| formula | symmetry | functional | result |
|---|---|---|---|
| W3Ti | Immm, #71 | r2SCAN | resistivity–mean free path product along the worst axis 11.7 ×10⁻¹⁶ Ω m² |
| Au4Hf3Si2 | P-62m, #189 | r2SCAN | absorption cross section per unit volume of a small sphere in water from 400 to 700 nm 10 μm²/μm³; absorption cross section per unit volume of a small sphere in water from 700 to 1350 nm 4.3 μm²/μm³ |
| Al5Pd3Ca | Cmcm, #63 | r2SCAN | average QTAIM charge of Ca 1.48 e; average QTAIM charge of Pd -2.97 e; average QTAIM charge of Al 1.49 e |
| AlCdCsSb2 | Cmme, #67 | r²SCAN+rVV10 | mean Bader atomic volume of cesium 41.2 Å³; mean Bader atomic volume of cadmium 28.0 Å³; mean Bader atomic volume of aluminum 10.9 Å³; mean Bader atomic volume of antimony 48.7 Å³ |
| C12H11ClFeO | P21 | r²SCAN+rVV10 | average QTAIM charge of Fe 0.84 e; average QTAIM charge of H 0.10 e; average QTAIM charge of C -0.04 e; average QTAIM charge of O -1.20 e; average QTAIM charge of Cl -0.29 e |
| TlFe3(SO4)2(OH)6 | R-3m | r²SCAN+U | saturation magnetization 0.21 T |
| NiFeLaP2 | I-4m2, #119 | r2SCAN | distance between the nearest iron and phosphorus atoms 2.25 Å; distance between the nearest nickel and phosphorus atoms 2.25 Å; distance between the nearest lanthanum and phosphorus atoms 3.17 Å |
| C14H16N2O2 | P21 | r²SCAN+rVV10 shifted to the HSE06 gap | refractive index (589 nm, 34° from c) 1.61; n (E ∥ b, λ = 589 nm) 1.82; refractive index at 589 nm in a direction 31° from the a axis 1.83 |
| ZnTi2 | Cmcm, #63 | r2SCAN | V/N 16.1 A^3/atom |
| SnPd2IrSc4 | R-3m, #166 | r2SCAN | Sc 3d PDOS per atom integrated over occupied states 1.8; occupied Sc 3d band center relative to the Fermi level -2.50 eV; Ir 5d PDOS per atom integrated over occupied states 8.1; occupied Ir 5d band center relative to the Fermi level -3.03 eV; Pd 4d PDOS per atom integrated over occupied states 9.3; occupied Pd 4d band center relative to the Fermi level -3.49 eV |
| PbMnS2O8 | P4_32_12, #96 | r²SCAN+U | site-averaged Mn spin moment (incl. induced contributions) 5 μB |
| Tl2CdSnS4 | I-42m | r²SCAN+rVV10 | elastic constant C11 55.3 GPa; elastic constant C12 18.5 GPa; elastic constant C13 18.9 GPa; elastic constant C33 94.9 GPa; elastic constant C44 10.8 GPa; elastic constant C66 10.7 GPa |